orthorhombic HfO2 (Pca21), Zr_{Hf} defect, charge -1, spin 1/2, about C1 symmetry, nucleus: Hf with 7 O at 2.07 to 2.34 Å, 3.27 Å from the atom with the most spin / r2SCAN on HSE06 geometries (remark: the electron may be partly the host's own) / Voronoi spin population of the atom: 0.104 electrons